Computed values

Formula	Case	Method	Remark	Result
aqueous cleavage of the Si-O bond of Si(OH)2-O in the ring Si(OH)2O(SiH2O) (a cluster model of strained SiO2) by HO2⁻ (keeping its O-O bond)	1 M etchant, 3 more waters treated explicitly, associative channel	DLPNO-CCSD(T)/CBS//B3LYP-D4 plus ωB97M-V/SMD solvation	this method missed its lab check	G(reactant complex) − G(separated reactants) at 25 °C -22.2 kJ mol⁻¹; G(TS1) − G(separated reactants) for Si–O formation at 25 °C 17.3 kJ mol⁻¹; relative Gibbs energy of the intermediate adduct (25 °C, separated reactants taken as zero) -49.9 kJ mol⁻¹; ΔG_TS2 relative to the free reactants (Si-O breaking, T = 25 °C) -45.8 kJ mol⁻¹; Gibbs energy ΔG of the post-reactive complex relative to the reactants at infinite separation (25 °C) -93.9 kJ mol⁻¹
cleavage of the Si–Cl bond in Si(SiH₃)₃–Cl (a cluster model of halogen-etched silicon) by HF in aqueous solution	1 M etchant, 4 more waters treated explicitly, associative channel	ωB97M-V/C-PCM//B3LYP-D4	this method missed its lab check	G(reactant complex) − G(separated reactants) at 25 °C 35.2 kJ mol⁻¹; first transition-state free energy with respect to infinitely separated reactants (silicon–fluorine bond formation and hydrogen transfer, 25 °C) 40.5 kJ mol⁻¹; relative Gibbs energy of the intermediate adduct (25 °C, separated reactants taken as zero) 17.5 kJ mol⁻¹; ΔG_TS2 relative to the free reactants (Si-Cl breaking, T = 25 °C) 47.1 kJ mol⁻¹; Gibbs energy ΔG of the post-reactive complex relative to the reactants at infinite separation (25 °C) -0.2 kJ mol⁻¹
Si–O bond cleavage in Si(OH)₃-OH by F⁻ in aqueous solution	1 M etchant, 4 more waters treated explicitly, associative channel	ωB97M-V/C-PCM//B3LYP-D4	this method missed its lab check	G(reactant complex) − G(separated reactants) at 25 °C -1.5 kJ mol⁻¹; G(TS1) − G(separated reactants) for Si–F formation at 25 °C 33.2 kJ mol⁻¹; relative Gibbs energy of the intermediate adduct (25 °C, separated reactants taken as zero) 21.4 kJ mol⁻¹; G(TS2) − G(separated reactants) for Si–O bond breaking with H transfer at 25 °C 61.7 kJ mol⁻¹; Gibbs energy ΔG of the post-reactive complex relative to the reactants at infinite separation (25 °C) 17.1 kJ mol⁻¹
Si–Si oxidation by ClO⁻(aq) in silicon modeled as the Si(SiH₃)₂F-SiH₃ cluster	microsolvated by 3 additional H2O, c(etchant) = 1 mol/L, oxidation in multiple steps	LC-ωPBE-D3(BJ)/SMD//B3LYP-D4	this method missed its lab check	G(reactant complex) − G(separated reactants) at 25 °C 37.4 kJ mol⁻¹; relative Gibbs energy of the intermediate adduct (25 °C, separated reactants taken as zero) 7.6 kJ mol⁻¹; Gibbs energy of the second transition state relative to the separated reactants (Si-O forms, Si-Si breaks and O-Cl breaks, 25 °C) 57.5 kJ/mol; Gibbs energy ΔG of the post-reactive complex relative to the reactants at infinite separation (25 °C) -475.5 kJ mol⁻¹